We ran optB88-vdW on Ti4Pd2Si3Ge [Amm2] (remark: doubtful: it includes the strain energy of another functional's geometry) and found that its E_mix (ref. Ti2PdSi2 and Ti2PdGe2, both P4/mbm) is 3.334 meV/atom.
We ran optB88-vdW on Ti4Pd2SiGe3 [Amm2] (remark: doubtful: it includes the strain energy of another functional's geometry) and found that its E_mix (ref. Ti2PdSi2 and Ti2PdGe2, both P4/mbm) is 2.747 meV/atom.